Calculated properties

r²SCAN+rVV10 run on adsorbate-free m-ZrO₂(-111), etch step *OH + *OH → *O + H2O(g) (H2O forming from OH and a neighbouring OH; once the site has reacted with 2 HBr), 1.33 nm² cell (remark: the saddle covers only a later part of the step) finished: oxygen-hydrogen distance in the transition-state geometry, for the bond that forms = 1.13 Å, interatomic O-H distance in the activated complex (bond cleaved by the reaction) = 1.36 Å, O–Zr distance at the saddle point, shorter of two bonds broken by the reaction = 2.27 Å, O-Zr distance at the transition state, a bond that the reaction breaks, longer of two = 2.52 Å, lower bound on ν‡, the imaginary frequency at the saddle point = 668 1/cm
r²SCAN+rVV10 run on bare Rh(111) surface, reaction OH* → O* + H* (ligand's decomposition on a metal; following H2O → OH* + H), 0.99 nm² cell (remark: r2SCAN+rVV10's magnetism here may be an artefact) finished: R(O-H) in the transition-state geometry, bond broken = 1.34 Å, lower bound on the imaginary vibrational wavenumber of the transition state = 1442 1/cm
r²SCAN+rVV10 run on bare Ru(0001) surface, reaction Hhfac → hfac* + H* (by O-H scission; Hhfac = hexafluoroacetylacetone (enol)), 1.01 nm² cell finished: O–H separation at the saddle point for the bond that breaks = 1.34 Å, lower bound on the magnitude of the imaginary vibrational frequency at the transition state = 1347 1/cm
r²SCAN+rVV10 run on bare W(110), reaction EtOH → OEt* + H* (by O-H scission; EtOH = ethanol), 1.13 nm² cell finished: O–H separation at the saddle point for the bond that breaks = 1.18 Å, lower bound on the magnitude of the imaginary vibrational frequency at the transition state = 1200 1/cm, zero-point energy difference between the transition state and the separated reactants = -0.15 eV
r²SCAN+rVV10 run on bare amorphous HfO2, etch step *OH + *OH → *O + H2O(g) (H2O forming from OH and a neighbouring OH; once the site has reacted with 2 HBr), 1.19 nm² cell (remark: one patch of a glass that a learned potential made) finished: oxygen-hydrogen distance in the transition-state geometry, for the bond that forms = 1.23 Å, interatomic O-H distance in the activated complex (bond cleaved by the reaction) = 1.24 Å, O–Hf distance at the saddle point, shorter of two bonds broken by the reaction = 2.16 Å, O-Hf distance at the transition state, a bond that the reaction breaks, longer of two = 3.16 Å, lower bound on ν‡, the imaginary frequency at the saddle point = 1089 1/cm
r²SCAN+rVV10 run on bare Cu(111), reaction tBuCOOH → O2CtBu* + H* (by O-H scission; tBuCOOH = pivalic acid), 0.88 nm² cell finished: O–H separation at the saddle point for the bond that breaks = 1.44 Å, lower bound on the magnitude of the imaginary vibrational frequency at the transition state = 1085 1/cm, zero-point energy difference between the transition state and the separated reactants = -0.23 eV
r²SCAN+rVV10 run on bare Mo(110) surface, reaction phenol → OPh* + H* (by O-H scission), 1.12 nm² cell finished: O–H separation at the saddle point for the bond that breaks = 1.24 Å, lower bound on the magnitude of the imaginary vibrational frequency at the transition state = 1319 1/cm, zero-point energy difference between the transition state and the separated reactants = -0.27 eV
r²SCAN+rVV10 run on otherwise H-covered GaN(0001), reaction OH* + H* → H2O(g) (recombinative desorption) at two neighbouring top atoms (Ga-OH and Ga-H), H on three top atoms in four, 1.05 nm² cell finished: TS distance between the O and H atoms that become bonded = 1.20 Å, R(Ga-H) in the transition-state geometry, bond broken = 1.92 Å, R(Ga-O) in the transition-state geometry, bond broken = 1.94 Å, lower bound on the imaginary vibrational wavenumber of the transition state = 840 1/cm
r²SCAN+rVV10 run on clean alpha-Al₂O₃ (0001), etch step *OH + *OH → *O + H2O(g) (H2O forming from OH and a neighbouring OH; once the site has reacted with 2 HBr), 1.37 nm² cell finished: O-H distance at the transition state (a bond that the reaction forms) = 0.99 Å, oxygen–hydrogen separation in the transition state for the bond that breaks = 1.96 Å, O-Al distance at the transition state (a bond that the reaction breaks, shortest of 3) = 1.98 Å, O-Al distance at the transition state (a bond that the reaction breaks, longest of 3) = 2.99 Å
r²SCAN+rVV10 run on bare TiSi₂ (C54) (001), reaction BuPO3H2 → O2P(OH)Bu* + H* (by O-H scission; BuPO3H2 = butylphosphonic acid), 1.57 nm² cell (remark: the slab has a lower form) finished: O–H separation at the saddle point for the bond that breaks = 1.29 Å, lower bound on the magnitude of the imaginary vibrational frequency at the transition state = 1137 1/cm, zero-point energy difference between the transition state and the separated reactants = -0.15 eV